With HISS, we obtain for Pt5GeP in P4/mmm, no. 123 a density of states within about 0.2 eV of the Fermi level of 0.288 states/eV per atom.
Calculations on ordered Ga0.2Sc0.8N in R-3m, no. 166 with DFT-PBEsol yield a volume of 10.8 Å³ per atom.
Calculations on TaNb2WS8 in P-6m2, no. 187 with MS2 yield a density of states within about 0.4 eV of the Fermi level of 0.511 states/eV per atom.
With DFT-PBEsol, we obtain for cubic NaTaO3 in Pm-3m a shear modulus (Hill average) of 116.5 GPa, a Young's modulus (Hill average) of 294.2 GPa, an elastic constant C11 of 471.8 GPa, an elastic constant C12 of 73.77 GPa and an elastic constant C44 of 80.15 GPa.
Calculations on ordered Sn0.5Ge0.2Si0.3 in Imm2, no. 44 with DFT-r2SCAN yield a formation energy of 0.13 eV per atom.
Calculations on Ag2WBr6 in R-3 with r2SCAN+rVV10 yield a reflectance at 589 nm of 18.67 %, a refractive index at 589 nm of 2.237, an extinction coefficient at 589 nm of 0.724, a refractive index at 193 nm of 2.300 and an extinction coefficient at 193 nm of 0.873.
With SevenNet-l3i5 (machine-learned potential), we obtain for Ti3SnC in Pm-3m, no. 221 a lowest optical phonon at the zone centre (negative if imaginary) of 150.7 cm⁻¹.
Calculations on ZnHfO3 in Pnma, no. 62 with DFT-r2SCAN yield a hole mass (harmonic mean over directions) of 0.970 m_e and a median energy of the optical transitions of 8.844 eV.
Calculations on NICl6 in P-42_1m, no. 113 with SevenNet-l3i5+D3(BJ) (machine-learned potential) yield a lowest optical phonon at the zone centre (negative if imaginary) of -66.98 cm⁻¹.
With DFT-PBEsol, we obtain for BaSrMnO4 in I4mm a net magnetic moment of 0.00 μB per atom.
When unstrained Cu2CdSiS4 (orthorhombic, Pmn21) is measured, the band gap is 2.45 eV. Calculations on wurtz-stannite Cu2CdSiS4 (ε_biax = +0.75% in the (010) plane) with DFT-HSE06 yield a calculated smallest direct gap of 2.311 eV, an energy relative to the unstrained cell of 0.783 meV/atom and a mean in-plane stress, positive in tension of 0.969 GPa.
Calculations on W4NiGaS8 in F-43m, no. 216 with MACE-MPA-0 (machine-learned potential) (remark: without LO-TO splitting) yield a highest zone-center phonon frequency of 513 cm⁻¹.
Calculations on cubic Laves phase UAl2 with WC yield a density of states within about 0.2 eV of the Fermi level of 1.741 states/eV per atom, a spin polarisation near the Fermi level of 31.55 % and a largest spin moment on one atom of 1.840 μB.
Calculations on Cs2SiH6 in Fm-3m, no. 225 with DFT-PBEsol (remark: without LO-TO splitting) yield a highest zone-center phonon frequency of 1749 cm⁻¹.
In the lab, Kr (solid, Fm-3m) shows an electron mass of 0.5 m_e (from Wannier series of methyl iodide impurity, impurity absorption spectra). With r2SCAN+rVV10, we obtain for Kr in P6_3/mmc, no. 194 a mean electron effective mass of 0.45 electron masses.
Calculations on Sc4SnSbTe2 in P2/m, no. 10 with DFT-HSE06 yield a volume of 25.4 Å³ per atom.
With DFT-r2SCAN, we obtain for CmPd3 in Pm-3m, no. 221 a density of states within about 0.4 eV of the Fermi level of 0.420 states/eV per atom and a largest spin moment on one atom of 6.763 μB.
With SCAN, we obtain for LuNbO4 in I4_1/amd, no. 141 a volume of 13.9 Å³ per atom.
With HISS, we obtain for AsAl3N3Sb in Cm, no. 8 (constrained to the InAl3N3Sb lattice) a calculated band gap of 0.00 eV.
With DFT-PBEsol, we obtain for MnAuCu in I4mm, no. 107 an orbital moment of the most magnetic element of 0.001 μB and a Poisson's ratio (Hill average) of 0.390.
With DFT-PBEsol, we obtain for ZrPtGe2 in P4/nmm, no. 129 (under 8 GPa pressure) a volume of 16.1 Å³ per atom.
Calculations on CClN in Pmmn, no. 59 (under 3 GPa pressure) with rVV10 yield a lowest optical phonon at the zone centre (negative if imaginary) of 97.38 cm⁻¹.
Calculations on Ti9In2GaN3 in P-3m1, no. 164 with DFT-r2SCAN yield a density of states within about 0.4 eV of the Fermi level of 1.073 states/eV per atom.
Calculations on CeAuOS in Cmme, no. 67 with DFT-HSE06 yield a largest spin moment on one atom of 0.933 μB.